First-principles data

1. Cd₃ZnSe₄ [P2₁, no. 4]: PET-OMAD-S+D3(BJ) (machine-learned potential) G_Hill 16.14 GPa, E_Hill 44.32 GPa, polycrystalline Poisson's ratio ν (Hill average) 0.373, speed of sound (longitudinal, polycrystalline) 3.708 km/s, S-wave velocity of the polycrystalline material 1.668 km/s, Debye characteristic temperature from elastic data 189.8 K